Simulation summary

rVV10 run on SnGeF₄ in P2₁ finished: average bond length from Sn to its 4 closest atoms = 2.285 angstrom
r²SCAN run on TaSiAs in P4/nmm, Hf_Ta, 1 out of 8 finished: density of states within about 0.4 eV of the Fermi energy = 0.234 states/eV per atom
GGA-PBE run on NbIr₃, (111) thin film, approximately 9 Å thick finished: cell parameter a = 5.544 angstrom, mean nearest-neighbour (NN) spacing = 2.666 angstrom, thickness excluding van der Waals radii = 6.680 angstrom
DFT-LDA run on TiPtS₄ in P3̄m1, Pt_Ti⁰, 24-site supercell (remark: doubtful: the average over energy may be far from the value at the Fermi level itself, and can even change the other way) finished: density of states within about 0.4 eV of the Fermi energy = 0.197 states/eV per atom
PET-MAD-S 1.6 (machine-learned potential) run on TiTa₃C₃ in R3m, Sc_Ta (site 1 of 3), 1 out of 12 finished: ΔE_sub = -0.08 eV
DFT-LDA run on In3P2As in P3m1 finished: computed widest DOS gap near the Fermi level EF = 0.215 eV, computed HOMO-LUMO energy gap ΔEHL = 0.215 eV
GGA-PBE run on B27-TiB finished: density of states within about 0.4 eV of the Fermi energy = 0.546 states/eV per atom
DFT-LDA run on In₃Ga₃As₂P₃Sb in Pm (remark: doubtful: it includes the strain energy of another functional's geometry) finished: energy of mixing ΔE_mix (reference states: In₃Ga₃As₅Sb and In₃Ga₃P₅Sb, both in space group Pm) = 3.622 meV/atom
GGA-PBE run on RuNiGe₂ in P2₁, (100) face, 9.5 Å slab finished: surface energy = 1.39 J/m^2
HSE06+D3(BJ) run on β-Ge3N4 in P63/m, (0001) surface, 4.7 Å film finished: computed lowest direct bandgap = 1.316 eV
GGA-PBEsol run on Pt₃PdSi₄ in Pm, Ni_Pt (site 2 of 3), 1 out of 12 finished: cell parameter a = 5.542 angstrom, b-axis lattice constant = 3.558 angstrom, c lattice constant = 5.936 angstrom, average bond length at the dopant site (10 nearest neighbors) = 2.588 angstrom, relative change in volume per atom = -1.149 %
r2SCAN+D3(BJ) run on 3R-MoSe₂ in R3m, freestanding sheet, 4-layer slab (remark: doubtful) finished: effective mass of electrons = 0.69 m_e